Formula & Symmetry & Case & Theory & Result \\
\hline
La2GaGe & Fm-3m & - & mBEEF & density of states N(E) averaged over approximately EF ± 0.2 eV 0.653 states/eV per atom; mean Fermi velocity ⟨vF⟩ 4.564 10⁵ m/s \\
GdCuMnGe2 & I-4m2 & (100) in-plane biaxial strain of -2.4% & MVS & density of states N(E) averaged over approximately EF ± 0.2 eV 0.390 states/eV per atom; electron spin polarization in an energy window around EF -38.92 %; maximum local spin moment 6.840 Bohr magnetons \\
beta1-Cu3Al & Fm-3m & -1% biaxial strain in the (111) plane & MGGAC & density of states N(E) averaged over approximately EF ± 0.2 eV 0.253 states/eV per atom; mean Fermi velocity ⟨vF⟩ 12.24 10⁵ m/s \\
HfNiTi2Si4 & Pm & - & r2SCAN+SOC & density of states N(E) averaged over approximately EF ± 0.2 eV 0.537 states/eV per atom \\
LaAu4Zn & F-43m & fixed LaPt4Zn cell & GGA-PBEsol & density of states N(E) averaged over approximately EF ± 0.2 eV 0.466 states/eV per atom; free-carrier plasma energy averaged over all directions 3.045 eV; directionally averaged resistivity–mean free path product 20.72 10⁻¹⁶ Ω m² \\
Pd2AgZn & Fm-3m & - & HISS & density of states N(E) averaged over approximately EF ± 0.2 eV 0.130 states/eV per atom \\
TaMoS3Te & P3m1 & - & HSE06+D3(BJ) & density of states N(E) averaged over approximately EF ± 0.2 eV 0.192 states/eV per atom; electron spin polarization in an energy window around EF -74.11 %; maximum local spin moment 0.373 Bohr magnetons \\
TiNb & I4/mmm & - & r2SCAN+SOC & density of states N(E) averaged over approximately EF ± 0.2 eV 1.687 states/eV per atom \\
Hf2Pt3 & I4/mmm & - & HSE06 & density of states N(E) averaged over approximately EF ± 0.2 eV 0.325 states/eV per atom \\
Zr2CoIr3In2 & C222 & +2% biaxial strain in the (010) plane & LDA & density of states N(E) averaged over approximately EF ± 0.2 eV 0.450 states/eV per atom \\
Mo2AuC & R-3m & - & SOGGA & density of states N(E) averaged over approximately EF ± 0.2 eV 0.627 states/eV per atom; mean Fermi velocity ⟨vF⟩ 4.114 10⁵ m/s \\
LaYInAl & F-43m & - & rev-vdW-DF2 & density of states N(E) averaged over approximately EF ± 0.2 eV 0.462 states/eV per atom; mean Fermi velocity ⟨vF⟩ 4.614 10⁵ m/s; GH 25.97 GPa; aggregate Young's modulus Y (VRH) 67.54 GPa; elastic stiffness c11 70.16 GPa; elastic stiffness c12 49.44 GPa \\
ReIr5 & Cmmm & +1.5% biaxial strain in the (001) plane & HSE06 & density of states N(E) averaged over approximately EF ± 0.2 eV 0.585 states/eV per atom; strain energy Es 13.97 meV atom⁻¹; mean biaxial stress (tension positive) 10.33 GPa \\
SrScPt2Ga4 & Amm2 & - & GGA-PBEsol & density of states N(E) averaged over approximately EF ± 0.2 eV 0.518 states/eV per atom; GH 39.58 GPa; aggregate Young's modulus Y (VRH) 104.1 GPa; Poisson's ratio (Voigt–Reuss–Hill average) 0.316; polycrystalline longitudinal sound velocity 4.009 km s⁻¹; aggregate shear-wave velocity VS 2.081 km s⁻¹ \\
Zr2As2S & I4/mmm & - & GGA-PBEsol & density of states N(E) averaged over approximately EF ± 0.2 eV 0.237 states/eV per atom \\
Ti2AlN & P63/mmc & +1% biaxial strain in the (0001) plane & HSE06 & density of states N(E) averaged over approximately EF ± 0.2 eV 0.355 states/eV per atom; strain energy Es 2.761 meV atom⁻¹; mean biaxial stress (tension positive) 3.450 GPa \\